BBr<sub>3</sub> adsorbed on α-cristobalite SiO<sub>2</sub>(101) with 4.9 × 10¹⁴ single silanols per cm², molecular adsorption, coverage 0.61 nm⁻² by r2SCAN+rVV10 → shortest bond from adsorbate B to surface O 1.55 Å, d<sub>min</sub>(H···Br) for O-H···Br hydrogen bonds donated by the surface 2.35 Å, largest B-Br bond length change, adsorbed minus free molecule 0.120 Å